Computed values

As4 Mo1 Ta1 W2 (Amm2)
functional: GGA-PBEsol
average DOS within approximately ±0.2 eV of the Fermi level: 0.410 states/eV per atom
modulus of rigidity (Hill average): 117.3 GPa
Hill Young's modulus EH: 295.8 GPa
isotropic Poisson ratio (VRH): 0.261
polycrystalline longitudinal elastic wave velocity vl: 5.465 km s⁻¹
isotropic aggregate VS: 3.108 km s⁻¹

ZrTi2B2 (I4/mmm)
functional: LDA+SOC
average DOS within approximately ±0.2 eV of the Fermi level: 0.804 states/eV per atom

Sn5GeSi3C (Cm), -3% biaxial strain in the (001) plane
functional: GGA-PBEsol
average DOS within approximately ±0.2 eV of the Fermi level: 0.072 states/eV per atom
total energy per atom referenced to zero strain: 16.36 meV/atom
mean in-plane stress σ∥ (positive = tensile): -3.633 GPa

SrGaB2O6 (R-3)
functional: MVS
average DOS within approximately ±0.2 eV of the Fermi level: 0.719 states/eV per atom

Cu1 Mg1 Ti1 Zn1 (F-43m)
functional: HISS
average DOS within approximately ±0.2 eV of the Fermi level: 0.373 states/eV per atom
average Fermi velocity: 6.031 10⁵ m/s
modulus of rigidity (Hill average): 55.02 GPa
Hill Young's modulus EH: 139.2 GPa
elastic tensor component C11: 142.1 GPa
elastic tensor component C12: 76.74 GPa

tricobalt nitride (Co3N) (P-6m2)
functional: PBEsol+SOC
average DOS within approximately ±0.2 eV of the Fermi level: 0.793 states/eV per atom
maximum local spin moment: 1.871 μ_B
largest orbital moment magnitude on any atom: 0.084 μ_B

N3 Ta1 W2 (Cm)
functional: DFT-LDA
average DOS within approximately ±0.2 eV of the Fermi level: 0.433 states/eV per atom

C1 N1 Nb2 (Pmmn)
functional: r2SCAN+SOC
average DOS within approximately ±0.2 eV of the Fermi level: 0.388 states/eV per atom